r2SCAN meta-GGA predicts that a Zn atom (bonded to 3 O; to 4 O without the defect; 1.62 Å from the defect) at an O vacancy (charge 0; the missing O was bonded to 1 Ga and 2 Zn; nearest metals Ga at 1.4 Å, Zn at 1.6 Å, Zn at 2.4 Å, Zn at 3.2 Å and In at 3.5 Å) in amorphous InGaZnO4 of low density (5.24 g/cm³) (remark: such values missed their lab check; a learned potential made the glass) has a quadrupole coupling C_Q of ⁶⁷Zn of -12.8 MHz and a field-gradient asymmetry η of 0.20.